LaTi(PO4)2 (C2)
functional: HSE06
calculated Eg: 3.40 eV

C20H20N4O18Tb2 (P-1, triclinic)
functional: HSE06
remark: 4f levels left out
calculated Eg: 4.10 eV

In2BaGe2 (P-3m1, trigonal)
functional: r²SCAN
calculated Eg: 0.00 eV

CaGeN (P4/nmm)
functional: r²SCAN
calculated Eg: 0.00 eV

Ga4NiHo (Cmcm, orthorhombic)
functional: r²SCAN
remark: 4f levels left out
calculated Eg: 0.00 eV

SnCO3 (tin(II) carbonate) (Pnma, orthorhombic)
functional: HSE06
calculated Eg: 3.70 eV

V6O5F19 (P1, triclinic)
functional: HSE06
calculated Eg: 3.53 eV

RbSb (P2_1/c, monoclinic)
functional: HSE06
calculated Eg: 1.20 eV
lab value: RbSb (P212121): band gap = 0.88 eV

TlLaSe2 (R-3m)
functional: HSE06
calculated Eg: 2.08 eV

WAlBa2O6 (I4/mmm, tetragonal)
functional: HSE06
calculated Eg: 1.29 eV

antifluorite sodium selenide
functional: HSE06
calculated Eg: 3.05 eV

MnCuNa2Cl6 (P1, triclinic)
functional: HSE06
calculated Eg: 2.22 eV